compound & system & method & remark & log10 of the site-normalised net rate (s⁻¹) at 150 °C, parallel reactions not considered & log10 of the site-normalised net rate (s⁻¹) at 250 °C, parallel reactions not considered & log10 of the site-normalised net rate (s⁻¹) at 350 °C, parallel reactions not considered \\
\hline
clean tungsten (110) surface & reaction Si(OH)(OtBu)3 → Si(OH)(OtBu)2* + OtBu* (Si(OH)(OtBu)3 = tris(tert-butoxy)(hydroxy)silane) at a full inhibitor layer of (dimethylamino)trimethylsilane (bound by SiMe3(NMe2) → SiC5H14N* + ½ H2; 2.0 per nm²), less one molecule per cell,, 1.48 nm² supercell, gas pressure 10 Pa & transition-state theory on rev-vdW-DF2//r2SCAN+rVV10 & not checked against measurements; an unconfirmed saddle; the product can fall back, so it assumes a further step that takes 1 s; with estimated vibrations & -16.4 & -16.4 & -16.4 \\